the aqueous cleavage of the Si-H bond of Si(GeH3)3-H (a cluster model of SiGe) by NH2O⁻, 3 further explicit waters, etchant at 1 mol/L, an alternative to the lowest path found, associative path; ωB97M-V/SMD//B3LYP-D4 (remark: this method missed its lab check; the vibrations don't confirm a saddle); Gibbs energy barrier at 25 °C (largest rise from the reactants or any minimum reached first): 81.5 kJ/mol
breaking of the Cd-S bond in a cluster model of CdS, Cd(OH)(H2O)2-SH, on reaction with H3PO4 in the aqueous phase, 3 additional explicit waters, etchant concentration 1 mol L⁻¹, via initial coordination of the entering ligand to the metal, not the lowest route located; PBE0-D3(BJ)/SMD//B3LYP-D4 (remark: this method missed its lab check; the metal has fewer neighbors than in many solids, so may react far more easily than its film; the metal may hold too few waters; ωB97M-V's barriers on metals are below measured ones); Gibbs energy barrier at 25 °C (largest rise from the reactants or any minimum reached first): 62.5 kJ/mol
Si–Si bond breaking by F⁻ attack on SiH2(SiH3)-SiH3 in water (cluster model for Si), explicit solvation by 4 further H2O, 1 mol dm⁻³ etchant, associative mechanism as an alternative to the lowest route found; ωB97M-V/C-PCM//B3LYP-D4 (remark: this method missed its lab check); Gibbs energy barrier at 25 °C (largest rise from the reactants or any minimum reached first): 112.9 kJ/mol
cleavage of the Si–O bond by aqueous H2F3⁻ in the Si(OSiH3)3-OSiH3 cluster model of SiO2, extra explicit waters: 3, etchant: 1 M, mechanism: associative; ωB97M-V/C-PCM//B3LYP-D4 (remark: this method missed its lab check); Gibbs energy barrier at 25 °C (largest rise from the reactants or any minimum reached first): 63.9 kJ/mol; log10 of the Eyring rate per bond in s⁻¹ (25 °C, 1 mol/L of etchant): 1.6
aqueous cleavage of the Hf-O bond in Hf(OH)3-OZr(OH)3 (cluster model of doped or mixed HfO2) by H2O2 with its O-O bond intact, 3 additional explicit waters, etchant concentration 1 mol L⁻¹, via initial coordination of the entering ligand to the metal, not the lowest route located; ωB97M-V/SMD//B3LYP-D4 (remark: this method missed its lab check; the metal has fewer neighbors than in many solids, so may react far more easily than its film; the metal may hold too few waters; ωB97M-V's barriers on metals are below measured ones; forms with a further bridge, which can be much lower, were left out); Gibbs energy barrier at 25 °C (largest rise from the reactants or any minimum reached first): 61.9 kJ/mol
breaking of the Si-Ge bond in a cluster model of SiGe, SiF3-Ge(SiH3)3, on reaction with HF in the aqueous phase, explicit solvation by 3 further H2O, 1 mol dm⁻³ etchant, associative mechanism as an alternative to the lowest route found; PBE0-D3(BJ)/SMD//B3LYP-D4 (remark: this method missed its lab check; ωB97M-V's barriers for Ge and SiGe are far above those from measured etch rates); Gibbs energy barrier at 25 °C (largest rise from the reactants or any minimum reached first): 81.2 kJ/mol
the aqueous cleavage of the In-O bond of InF2(H2O)-OIn(OH)2(H2O) (a cluster model of In2O3) by water, 3 further explicit waters, in pure water, hydrolysis; PBE0-D3(BJ)/SMD//B3LYP-D4 (remark: this method missed its lab check; the metal has fewer neighbors than in many solids, so may react far more easily than its film; the metal may hold too few waters; ωB97M-V's barriers on metals are below measured ones; forms with a further bridge, which can be much lower, were left out); Gibbs energy barrier at 25 °C (largest rise from the reactants or any minimum reached first): 37.3 kJ/mol; log10 of the Eyring rate per bond in s⁻¹ (25 °C, in pure water): 6.3
splitting of Si(OH)3–CH3 (a cluster mimicking low-k organosilica) at the Si–C bond by OH⁻ under aqueous conditions, 1 extra explicit H2O, etchant concentration 1 mol/L, stepwise via adduct; PBE0-D3(BJ)/SMD//B3LYP-D4 (remark: this method missed its lab check; B3LYP-D4 and ωB97M-V disagree, so the saddle may be misplaced; with so few waters the barrier may be far off); Gibbs energy barrier at 25 °C (largest rise from the reactants or any minimum reached first): 117.5 kJ/mol; log10 of the Eyring rate per bond in s⁻¹ (25 °C, 1 mol/L of etchant): -7.8